Task: estimate the LDA result for La,Ta-codoped polar orthorhombic ZrO₂ (Pca2₁) with 6.25% La and 6.25% Ta on the cation sites (σ = 0, Zr₂₈La₂Ta₂O₆₄ SQS (one configuration), homogeneous P reversal through P4_2/nmc) (remark: not checked against measurements).
Answer: energy of the reversed state relative to the start, with the dopants left in place -6.1 meV per formula unit and spontaneous polarization (half the charge switched along c) 53.9 μC/cm²

Task: estimate the LDA result for polar orthorhombic ZrO₂ (space group 29) with cation-site Sc at 6.25% and compensating O vacancies on 1.56% of the O sublattice (+3% biaxially strained (001) film, disorder represented by a single Zr₃₀Sc₂O₆₃ SQS, concerted polarization flip along the tetragonal pathway) (remark: not checked against measurements; the tetragonal structure is no minimum here, so the path may pass by others).
Answer: energy of the reversed state relative to the start, with the dopants left in place 4.7 meV per formula unit and spontaneous polarization (half the charge switched along c) 43.0 μC/cm²

Q: What does r2SCAN+rVV10 give for polar orthorhombic HfO₂ (space group 29) with cation-site Al at 18.8% and compensating O vacancies on 4.69% of the O sublattice (all stresses relaxed to zero, one SQS model Hf₂₆Al₆O₆₁, homogeneous (not domain-wall) switching with polar and spacer layers swapped) (remark: not checked against measurements; the polar phase is strongly distorted)?
A: The energy of the reversed state relative to the start, with the dopants left in place is 6.0 meV per formula unit and the spontaneous polarization (half the charge switched along c) is 28.0 μC/cm².

Q: What does r2SCAN+rVV10 give for polar orthorhombic HfO₂ (space group 29) with cation-site Fe at 12.5% and compensating O vacancies on 3.12% of the O sublattice (all stresses relaxed to zero, one SQS model Hf₂₈Fe₄O₆₂, homogeneous (not domain-wall) switching with polar and spacer layers swapped) (remark: not checked against measurements; an electronic state is unsure)?
A: The energy of the reversed state relative to the start, with the dopants left in place is 47.3 meV per formula unit and the spontaneous polarization (half the charge switched along c) is 45.5 μC/cm².